crystal	symmetry	system	functional	remark	net spin moment [Bohr magnetons per atom]
Cl2 O2 Os1	I4/mmm	atomically thin sheet, N = 3 layers	r2SCAN+D3(BJ)	doubtful	0.2